Simulation summary

compound, system, functional, remark, initial-state Zn 1s binding-energy shift (relative to its element's mean in the defect-free film) [eV], initial-state Zn 1s binding-energy shift (relative to the same atom without the defect) [eV]
a-InGaZnO₄ at a low density of 5.53 g/cm³, "Zn atom (bonded to 4 O; 3.12 Å from the defect) at interstitial H (charge +1; as a hydroxyl; nearest metals Ga at 2.4 Å, Ga at 2.6 Å, Zn at 2.6 Å, Zn at 2.9 Å and Ga at 3.0 Å)", r2SCAN, "not checked against measurements; a learned potential made the glass; without the cell's charged background, about 0.2 eV higher per unit of positive charge; with the core hole its sign may differ", 0.21, -0.04